DFT results

Task: estimate the r2SCAN+rVV10 result for one Ar atom in amorphous SiO2 of ordinary density, built by bond switching (at one cell's bottleneck, in a ring of 7 Si and 7 O atoms, centred 2.22 Å from the nearest atom of the undisturbed glass, closest contact Ar to O 2.62 Å) (remark: the glass is a bond-switching model).
Answer: length of the activated jump 5.6 angstrom, Δr<sub>max</sub> of the glass atoms (initial to final state of the jump) 0.1 angstrom, single-jump E<sub>a</sub> from the less stable side (coarser settings) 1.40 eV and energy barrier for that single jump from its lower-energy side at coarser settings 1.59 eV